r²SCAN gives a perfect crystal of bcc Mo (pulled normal to (110) at 0 K with the lateral lattice held and no shear, in its smallest cell, which allows no slip) an average of the two in-plane normal stresses at the normal-stress maximum, tension positive of 24.9 GPa.